Calculated properties

* OH-terminated α-quartz SiO2(0001) with 9.7 OH nm⁻² as geminal silanols, B atom (bonded to 3 H, and to O of the surface) of intact adsorbed BH3, coverage = 0.70/nm2: r²SCAN+rVV10 minimum bond distance r_min(B–H) 1.20 Å, maximum B–H bond length 1.22 Å, B–O(surf) bond length 1.63 Å, height z (z = 0 at the top heavy atom of the adsorbate-free surface) 1.3 Å
* clean α-Al2O3(0001) surface, B atom (bonded to 3 H, and to O of the surface) of intact adsorbed BH3, coverage = 0.73/nm2: r²SCAN+rVV10 minimum bond distance r_min(B–H) 1.19 Å, maximum B–H bond length 1.32 Å, B–O(surf) bond length 1.56 Å, height z (z = 0 at the top heavy atom of the adsorbate-free surface) 1.5 Å